Simulation summary

HSE06 on r2SCAN geometries run on amorphous InGaZnO4 of low density (5.53 g/cm³), Ga atom (neighbours O at 1.79, 1.85, 1.86 and 1.88 Å; nearest metal Ga at 2.99 Å; 2.33 Å from the defect) at interstitial H (charge +1; as a hydroxyl; nearest metals Ga at 2.3 Å, Zn at 2.6 Å, Zn at 2.7 Å, Ga at 2.9 Å and In at 3.1 Å) (remark: such values missed their lab check; a learned potential made the glass) finished: quadrupole coupling C_Q of ⁷¹Ga = -19.2 MHz, field-gradient asymmetry η = 0.43